| Crystal | Case | Method | Remark | Isotropic hyperfine parameter a(⁶⁹Ga) [MHz] | Dipolar hyperfine coupling T(⁶⁹Ga) (A∥ = A_iso + 2T) [MHz] |
|---|---|---|---|---|---|
| wurtzite GaN | manganese–cadmium defect pair (Mn_Ga–Cd_Ga), charge 0, spin 3/2, about Cs symmetry, nucleus: Ga with 4 N at 1.94 to 1.95 Å, 3.22 Å from the atom with the most spin, mean of 2 alike | HSE | the isotropic part lacks core polarization | 19.2 | 1.65 |